{"compound": "lithium zinc phosphate (LiZnPO₄)", "space_group": "I4̄, No. 82", "system": "(100) slab, 4.7 Å thick", "method": "vdW-DF3-opt1", "E_vac − E_VBM [eV]": 7.74}
{"compound": "Pb2HgS3", "space_group": "C2/m", "system": "(001) surface, 12.0 Å film", "method": "GGA-PBEsol", "E_vac − E_VBM [eV]": 4.48}
{"compound": "As1 S6 Sb3", "system": "neutral As antisite on the Sb site (As_Sb) (3-fold site) in a sheet, 40 atoms/cell", "method": "GGA-PBEsol", "remark": "doubtful", "E_vac − E_VBM [eV]": 5.48}
{"compound": "CdGa2SnO6", "space_group": "C2/c", "system": "(001) surface, 8.3 Å film", "method": "r²SCAN", "E_vac − E_VBM [eV]": 6.40}
{"compound": "As1 I1 Te1", "space_group": "P2₁/m, No. 11", "system": "two-dimensional (2D) nanosheet, 1 monolayer", "method": "r²SCAN+D3(BJ)", "E_vac − E_VBM [eV]": 5.65}
{"compound": "cadmium fluoride (CdF₂)", "space_group": "P4₂/mnm, No. 136", "system": "(110) slab, 18.1 Å thick", "expt.": "CdF2 (Fm-3m): ionisation energy 11.7 eV (photoemission threshold, Ar-sputtered and annealed surface, UPS)", "method": "r²SCAN", "E_vac − E_VBM [eV]": 8.27}
{"compound": "F3 Pb1 (001) surface", "space_group": "Fm3̄m, No. 225", "system": "13.5 Å thick", "method": "HSE06", "E_vac − E_VBM [eV]": 9.24}
{"compound": "As1 N1 Sr2 Zn1 (100) surface", "space_group": "P2₁/m, No. 11", "system": "13.0 Å thick", "method": "GGA-PBEsol", "E_vac − E_VBM [eV]": 2.20}
{"compound": "SrCaSb", "space_group": "I4/mmm", "system": "(100) surface, 4.8 Å film", "method": "TASK", "E_vac − E_VBM [eV]": 2.31}
{"compound": "Ag1 Ga1 Mg2 S4 (100) surface", "space_group": "I4̄2m, No. 121", "system": "14.2 Å thick", "method": "HSE06", "E_vac − E_VBM [eV]": 6.96}
{"compound": "Pt3SSe3Te2", "space_group": "Cm", "system": "(010) surface, 3.9 Å film", "method": "r²SCAN", "E_vac − E_VBM [eV]": 4.94}
{"compound": "As2 In5 N1 P2 (010) surface", "space_group": "Cm, No. 8", "system": "4.1 Å thick", "method": "r²SCAN", "E_vac − E_VBM [eV]": 5.61}
{"compound": "zinc diarsenide (ZnAs₂)", "space_group": "P4₃2₁2, No. 96", "system": "(001) slab, 19.3 Å thick", "method": "PBEsol+D3(BJ)", "E_vac − E_VBM [eV]": 4.58}
{"compound": "hafnia (HfO₂)", "space_group": "Pmn2₁, No. 31", "system": "(010) slab, 10.2 Å thick", "method": "GGA-PBEsol", "E_vac − E_VBM [eV]": 7.93}
{"compound": "S4 Se2 Sn3", "system": "two-dimensional (2D) nanosheet", "method": "optB86b-vdW", "remark": "doubtful", "E_vac − E_VBM [eV]": 6.47}
{"compound": "RbScTe2", "space_group": "R-3m", "system": "(11-20) surface, 10.6 Å film", "method": "r²SCAN", "E_vac − E_VBM [eV]": 4.27}
{"compound": "Cl6 Cs1 V1 (110) surface", "space_group": "F4̄3m, No. 216", "system": "7.1 Å thick", "method": "BEEF-vdW", "E_vac − E_VBM [eV]": 7.44}
{"compound": "As1 O8 V1 Y2 (100) surface", "space_group": "I4̄m2, No. 119", "system": "10.6 Å thick", "method": "HSE06", "E_vac − E_VBM [eV]": 8.49}
{"compound": "boron monoselenide (BSe)", "system": "two-dimensional (2D) nanosheet", "method": "HSE03", "E_vac − E_VBM [eV]": 6.06}
{"compound": "S4 Sb6 Te5", "space_group": "Cm, No. 8", "system": "two-dimensional (2D) nanosheet, N = 2 layers", "method": "LDA", "remark": "doubtful", "E_vac − E_VBM [eV]": 5.10}
{"compound": "Mg2AgInS4", "space_group": "Cm", "system": "(010) surface, 4.1 Å film", "method": "GGA-PBEsol", "E_vac − E_VBM [eV]": 6.01}
{"compound": "Ba1 Cr1 S2 (001) surface", "space_group": "P4/nmm, No. 129", "system": "9.0 Å thick", "method": "HSE06", "E_vac − E_VBM [eV]": 3.56}
{"compound": "B1 Ga4 P4 Sb1", "system": "film, in (112̄0) orientation,, film thickness ~8 Å, plane indexed on the ordered lattice", "method": "MS-PBEl", "E_vac − E_VBM [eV]": 4.76}
{"compound": "Cd3STe2", "space_group": "P3m1", "system": "(11-20) surface, 8.9 Å film", "method": "WC", "E_vac − E_VBM [eV]": 5.40}
{"compound": "Al1 Ga3 N6 Sc2 (100) surface", "space_group": "C2/m, No. 12", "system": "9.1 Å thick", "method": "r²SCAN", "E_vac − E_VBM [eV]": 4.36}
{"compound": "Y2O3", "system": "(001) film, about 13 Å thick, with Sc for the outermost Y", "method": "HSE06", "E_vac − E_VBM [eV]": 6.24}
{"compound": "InRhO₃ perovskite (100) surface", "system": "5.4 Å thick", "method": "GGA-PBEsol", "E_vac − E_VBM [eV]": 5.39}
{"compound": "LiInI4O12", "system": "sheet", "method": "r²SCAN+D3(BJ)-ATM", "E_vac − E_VBM [eV]": 7.26}
{"compound": "Al2 As1 In1 P2 (100) surface", "space_group": "I4̄m2, No. 119", "system": "8.0 Å thick", "method": "LDA", "E_vac − E_VBM [eV]": 5.57}
{"compound": "ordered Ga₀.₄Al₀.₆P (100) surface", "space_group": "C2, No. 5", "system": "4.3 Å thick", "method": "HSE06", "E_vac − E_VBM [eV]": 6.09}
{"compound": "Ba3 O6 Y2 (101) surface", "space_group": "I4/mmm, No. 139", "system": "8.5 Å thick", "method": "r²SCAN", "E_vac − E_VBM [eV]": 4.21}
{"compound": "ordered In₀.₄Al₀.₆As (010) surface", "space_group": "Cm, No. 8", "system": "8.3 Å thick", "method": "LDA", "E_vac − E_VBM [eV]": 5.43}